Task: estimate the HSE06 hybrid DFT result for TiNb$_{2}$N$_{3}$ in Cm.
Answer: computed electronic band gap 0.00 eV

Task: estimate the HSE06 hybrid DFT result for MgGa$_{2}$Te$_{4}$ in P$\bar{4}$2m.
Answer: computed E$_{g}$^dir 1.448 eV

Task: estimate the HSE06 hybrid DFT result for CdSbP in C2 (+1.5% uniaxial strain along [100], other dimensions held).
Answer: frequency of the lowest Γ-point optical mode (negative values denote imaginary frequencies) 51.03 1/cm

Task: estimate the optB88-vdW result for B2NP in P3m1 (+1% biaxial strain in the (10-10) plane).
Answer: energy relative to the unstrained structure 3.026 meV per atom and average in-plane stress (σ$_{xx}$ + σ$_{yy}$)/2 (tensile > 0) 5.252 GPa

Q: What does DD-r2SCANH give for Cs$_{3}$Au$_{2}$Br in Immm?
A: The computed electronic band gap is 4.22 eV.

Q: What does DFT (PBEsol) give for AlN in F$\bar{4}$3m (+4.5% uniaxial strain along [001], other dimensions held)?
A: The energy relative to the unstrained structure is 18.63 meV per atom and the axial stress under uniaxial loading (tensile positive) is 12.69 GPa.

Task: estimate the r2SCAN+D3(BJ) result for PdSe$_{2}$Br$_{2}$Cl$_{4}$ in P$\bar{1}$ (at 6 GPa) (remark: doubtful: the cells may differ in a second way, such as a distortion that only some of them made, so their differences needn't come from the stated change).
Answer: unit-cell parameter a 3.747 Å, b lattice parameter 7.064 Å, lattice constant c 8.065 Å, avg. NN distance r$_{NN}$ 2.240 Å, shortest Cl–neighbor distance in the first coordination shell 2.145 Å and longest Cl bond length in the first coordination shell 2.308 Å

Q: What does DFT (PBEsol) give for Sn$_{3}$CSi in R3m?
A: The mean density of states in a window of roughly ±0.2 eV centred on E$_{F}$ is 0.235 states/eV per atom.